crystal & symmetry & case & method & remark & result \\
\hline
hexagonal Ga$_{2}$Pt$_{3}$Er & P6$_{3}$/mmc & (0001)-oriented surface & RPBE & - & adsorption energy of CO by RPBE -0.80 eV \\
trigonal Al$_{4}$Ga$_{2}$Pd$_{4}$Rh & P-3m1 & (0001)-oriented surface, slab: large & RPBE & - & adsorption energy of CO by RPBE -0.26 eV \\
orthorhombic InHg$_{5}$Ba$_{2}$ & Pmmn & (001)-oriented surface & RPBE & relaxed again to an a axis 8% longer than its try's & adsorption energy of CO by RPBE -0.25 eV \\
orthorhombic PtHfGe & Pnma & (210)-oriented surface, slab: large & RPBE & - & adsorption energy of CO by RPBE -1.01 eV \\
monoclinic VCu$_{3}$O$_{4}$ & C2/c & (10-1)-oriented surface & RPBE & relaxed again to an a axis 9% longer than its try's & adsorption energy of CO by RPBE -1.21 eV; adsorption energy of H2O by RPBE -0.49 eV; adsorption energy of CO less that of H2O by RPBE -0.72 eV \\
cubic RhBa$_{2}$H$_{6}$ & Fm-3m & (111)-oriented surface & RPBE & - & adsorption energy of CO by RPBE -0.38 eV; adsorption energy of N2 by RPBE -0.22 eV; adsorption energy of CO less that of N2 by RPBE -0.16 eV \\
rhombohedral Pd$_{6}$Ca$_{2}$Si & R-3m & - & RPBE & relaxed again to a volume 12% larger than its try's & adsorption energy of CO by RPBE -1.21 eV; adsorption energy of O less that of CO by RPBE 1.77 eV \\
monoclinic AlTa$_{4}$SiB$_{4}$ & P2/c & (010)-oriented surface, slab: large & RPBE & - & adsorption energy of CO by RPBE -0.73 eV \\
orthorhombic Pd$_{2}$LaBaAs$_{2}$O$_{2}$ & Pmma & (001)-oriented surface, slab: large & RPBE & - & adsorption energy of CO by RPBE -0.39 eV \\
monoclinic SnInNi$_{3}$S$_{2}$ & P2/m & (001)-oriented surface & RPBE & - & adsorption energy of CO by RPBE -0.47 eV \\
cubic AlRhSb & F-43m & (111)-oriented surface & RPBE & - & adsorption energy of CO by RPBE -1.56 eV \\
AgPtO2 & Pmmm & (101) surface & RPBE & relaxed again to a volume 9% larger than its try's & adsorption energy of CO by RPBE -0.47 eV \\
Ti4Si2N3 & P63/mmc & (10-10) surface, slab: large & RPBE & - & adsorption energy of CO by RPBE -0.85 eV \\
Ru4Zn2Si3 & I4/mmm & (001) surface, slab: large & RPBE & - & adsorption energy of CO by RPBE -0.19 eV \\
NiSn & P63/mmc & (0001) surface & RPBE & - & adsorption energy of CO by RPBE -1.91 eV \\
cubic Zn$_{7}$CdRh$_{8}$Sb$_{8}$ & Fm-3m & - & RPBE & - & adsorption energy of CO by RPBE -1.41 eV \\